Computed values

Ge1 Pb1 [F-43m], substitutional Al impurity at the Pb site (Al(Pb)), 25% Al / DFT (LDA) / density of states within about 0.4 eV of the Fermi level: 0.292 states/eV per atom
Mo3 P5 Ta1 W1 [P3m1], substitutional As impurity at the P site (As(P)) (site 4 of 5), 1 in 20 / DFT-PBE / density of states within about 0.4 eV of the Fermi level: 0.400 states/eV per atom
LiAgNb2Te6 [C2/m] / r2SCAN+SOC / density of states within about 0.4 eV of the Fermi level: 0.228 states/eV per atom
Co1 P1 W1 [Pnma] / DFT (LDA) / density of states within about 0.4 eV of the Fermi level: 0.644 states/eV per atom
C1 Ge1 Si2 [R3m], substitutional B impurity at the C site (B(C)), 1 in 7 / DFT (LDA) / density of states within about 0.4 eV of the Fermi level: 0.166 states/eV per atom
Ni1 Pd2 Pt1 Si4 [Pm], neutral Pd vacancy defect (Vac(Pd)) (next to 2 Pd, 2 Pt and 6 Si), 32-atom cell / DFT-PBE / density of states within about 0.4 eV of the Fermi level: 0.298 states/eV per atom
Nb1 Te4 W1, 2D sheet / DFT-PBEsol / density of states within about 0.4 eV of the Fermi level: 0.681 states/eV per atom
Al1 Si1 Y1 [Cmcm], neutral Al-on-Y antisite (Al(Y)), 36-atom cell / MS2 / density of states within about 0.4 eV of the Fermi level: 0.326 states/eV per atom